DFT results

RuCoLiO4 in P4122; r2SCAN+U; largest atomic magnetic moment 2.37 μB; saturation magnetisation μ_0M_s 0.00 T
Mg3Mn2O5 in I4/mmm; r2SCAN+U; magnetic moment 0.00 μ_B/atom